Compound, Space group, Case, Method, Calculated E_gap [eV], measured
β-Ga2O3, C2/m, "(100) surface, 11.9 Å film", HSE06@PBE, 4.0, "bulk Ga2O3 (β, C2/m): optical gap = 4.7 eV (single crystal, (100) face, UV transmission)"
ordered Hf0.5Zr0.5O2, "Pc, #7", "(010) slab, 5.2 Å film", PBE0@PBE, 6.5, -
C2SiV, "R3m, #160", "(11-20) slab, 9.2 Å film", LDA, 0.0, -
M'-type LuO4Ta, -, -, HSE06@PBE, 6.0, -
ordered Ge0.5Si0.5P, "Cm, #8", -, PBE0@PBE, 1.3, -
MgS2Se2Zn3, "P3m1, #156", "(11-20) slab, 6.0 Å film", PW91, 2.4, -
S2Se2SnZr, "P2/m, #10", "nanosheet, 1 layer", LDA (VWN), 0.0, -
AlN4Y3, "R-3m, #166", "(11-20) slab, 8.3 Å film", HSEsol, 1.4, -
NiPd, "R-3m, #166", "(11-20) slab, 8.1 Å film", PW91, 0.0, -
rhombohedral K2O3Sn2, "R-3m, #166", -, GW (G0W0 from PBE), 1.7, -
ordered Si0.5Ge0.5, "Imm2, #44", "(010) slab, 7.9 Å film, hydrogen-capped", HSE06@PBE, 1.8, "Si0.5Ge0.5 (alloy, amorphous): optical gap = 1.45 eV (film, hydrogenated a-Si,Ge:H, about 50 at.% Ge, glow discharge, Tauc plot)"
CdCs2F4, "I4/mmm, #139", -, HSE, 6.0, -